Simulation summary

| compound | symmetry | system | functional | cleaving energy [J m-2] |
|---|---|---|---|---|
| arsenic trisulfide | P21/c | 2D form, 2 layers thick | SevenNet-0+D3(BJ) (machine-learned potential) | 0.46 |